r2SCAN predicts that Ru2Si (I4/mmm) has a crystal density of 9.92 g/cm3, an energy relative to the most stable decomposition products of 69 meV per atom, a cohesive energy (E_coh) of 6.12 eV atom⁻¹ and a N(EF) of 0.84 per eV per atom. As measured, Ru2Si (Pnma) has a density of 9.749 g/cm³ (X-ray).